DFT results

monoclinic Cu$_{2}$Sb$_{2}$Se$_{5}$ in C2/m, #12, two-dimensional structure, 1L | rVV10 | enthalpy of formation -0.04 eV per atom
monoclinic CsRb$_{2}$LaF$_{6}$ (010) surface in C2/m, #12, 14.0 Å thin film | HSE06 hybrid DFT | electron affinity 1.33 eV
AlTe in C2/m, sheet, 1 layer | r²SCAN+D3(BJ) | ionization potential 5.20 eV
trigonal Sr$_{2}$MgS$_{3}$ (10$\bar{1}$0) surface in P$\bar{3}$m1, #164, 14.0 Å thin film | TASK | electron affinity 1.08 eV
tetragonal Rh$_{3}$Pt (100) surface in I4/mmm, #139, 7.6 Å thin film | r2SCAN meta-GGA | mean distance to the closest neighbouring atom 2.654 angstrom | z$_{max}$ − z$_{min}$ of the slab's atomic positions 5.686 angstrom | shortest interatomic contact 2.639 angstrom
tetragonal Ba$_{8}$Sb$_{3}$AsH$_{4}$ in I4mm, #107 | DFT (PBEsol) | enthalpy of formation -0.92 eV per atom
BaCaMn2O5 in P4/mmm | TASK (remark: not the ground state) | density of electronic states g(E) within roughly 0.4 eV on either side of the Fermi level 0.168 states/eV per atom | spin polarization near E$_{F}$ 100 % | max. atomic spin moment m$_{s}$ 3.845 μ_B
monoclinic MgMnF$_{4}$ (001) surface in C2/c, #15, 7.3 Å thin film | HISS (remark: doubtful: it includes the strain energy of another functional's geometry) | specific surface energy 0.58 J/m2
CaRhSi in P4/nmm | r2SCAN meta-GGA | volume 19.5 Å3/atom
Cr$_{2}$PdTe$_{6}$, V$_\text{Cr}^{0}$ in a sheet, 36 atoms per supercell | r2SCAN meta-GGA | WF 5.22 eV
Sr3Ti2RuO9 in Cmmm, V substituting for Ti, 1 in 4 | r2SCAN meta-GGA (remark: doubtful) | energy of substitution 1.94 eV
orthorhombic AgCo$_{2}$NiF$_{8}$ in Cmmm, #65 | SevenNet-0 (machine-learned potential) (remark: not the ground state) | K$_{0}$ 86 GPa